- rhombohedral Al$_{4}$Ir$_{2}$NiLa (R$\bar{3}$m): DFT (r2SCAN) elastic tensor component C$_{11}$ 255 GPa, elastic tensor component C$_{12}$ 97.0 GPa, elastic tensor component C$_{13}$ 63.4 GPa, elastic tensor component C$_{33}$ 161 GPa, elastic tensor component C$_{44}$ 59.7 GPa, elastic tensor component C$_{14}$ -26.4 GPa
- monoclinic VAsO$_{4}$ (P2$_{1}$/c): DFT (r2SCAN) elastic tensor component C$_{46}$ 21.0 GPa
- trigonal Ta$_{2}$Ba$_{4}$O$_{9}$ (P$\bar{3}$c1): DFT (r2SCAN) elastic tensor component C$_{11}$ 166 GPa, elastic tensor component C$_{12}$ 109 GPa, elastic tensor component C$_{13}$ 36.6 GPa, elastic tensor component C$_{33}$ 107 GPa, elastic tensor component C$_{44}$ 19.6 GPa, elastic tensor component C$_{14}$ 8.8 GPa
- monoclinic IrY$_{2}$Si (P2$_{1}$/m): DFT (r2SCAN) elastic tensor component C$_{44}$ 33.5 GPa, elastic tensor component C$_{55}$ 30.1 GPa, elastic tensor component C$_{66}$ 44.9 GPa, elastic tensor component C$_{15}$ 8.0 GPa, elastic tensor component C$_{25}$ -8.4 GPa, elastic tensor component C$_{35}$ -7.7 GPa
- TiV6W (Amm2): DFT (r2SCAN) elastic tensor component C$_{11}$ 229 GPa, elastic tensor component C$_{12}$ 132 GPa, elastic tensor component C$_{13}$ 114 GPa, elastic tensor component C$_{22}$ 222 GPa, elastic tensor component C$_{23}$ 116 GPa, elastic tensor component C$_{33}$ 241 GPa
- monoclinic Re$_{2}$Tm$_{5}$O$_{12}$ (C2/m): DFT (r2SCAN) elastic tensor component C$_{46}$ 12.9 GPa
- orthorhombic Bi$_{3}$CuBa (Pmn2$_{1}$): r2SCAN+rVV10 elastic tensor component C$_{44}$ 9.7 GPa, elastic tensor component C$_{55}$ 7.3 GPa, elastic tensor component C$_{66}$ 5.7 GPa
- orthorhombic Ir$_{3}$SrSi$_{2}$ (Imma): DFT (r2SCAN) elastic tensor component C$_{11}$ 343 GPa, elastic tensor component C$_{12}$ 124 GPa, elastic tensor component C$_{13}$ 137 GPa, elastic tensor component C$_{22}$ 318 GPa, elastic tensor component C$_{23}$ 93.5 GPa, elastic tensor component C$_{33}$ 311 GPa
- orthorhombic ordered Ta$_{0.5}$Nb$_{0.5}$Ga (Pmc2$_{1}$): DFT (r2SCAN) elastic tensor component C$_{44}$ 72.0 GPa, elastic tensor component C$_{55}$ 170 GPa, elastic tensor component C$_{66}$ 92.8 GPa
- monoclinic CuOF$_{2}$ (C2/m): r2SCAN+rVV10 elastic tensor component C$_{46}$ 2.5 GPa
- rhombohedral In$_{4}$CuPd$_{2}$ (R$\bar{3}$m): DFT (r2SCAN) elastic tensor component C$_{11}$ 92.3 GPa, elastic tensor component C$_{12}$ 80.9 GPa, elastic tensor component C$_{13}$ 74.7 GPa, elastic tensor component C$_{33}$ 122 GPa, elastic tensor component C$_{44}$ 29.2 GPa, elastic tensor component C$_{14}$ 1.6 GPa
- trigonal HfAgNaCl$_{6}$ (P$\bar{3}$1c): r2SCAN+rVV10 elastic tensor component C$_{11}$ 40.3 GPa, elastic tensor component C$_{12}$ 24.2 GPa, elastic tensor component C$_{13}$ 17.2 GPa, elastic tensor component C$_{33}$ 30.4 GPa, elastic tensor component C$_{44}$ 12.1 GPa, elastic tensor component C$_{15}$ 2.6 GPa